Calculated properties

wurtz-kesterite ZnLi2GeSe4 by r²SCAN-L -> computed widest gap near the Fermi level 2.157 eV, computed gap between filled and empty levels 2.157 eV [experiment: band gap 2.5 eV (monoclinic, approximate value)]
ZnLiCl3 [Cmc21], free-standing 2D crystal, thickness of 2 layers by rVV10 -> mean electron mass 0.45 electron masses
Pt3Ti2 [Cmcm], (010) surface, 4.7 Å thick layer by HSE06 -> density of states within about 0.2 eV of the Fermi level 0.537 states/eV per atom
Sr2CuO2Br [R-3m], (11-20) surface, 6.0 Å film by r2SCAN -> computed band gap 1.67 eV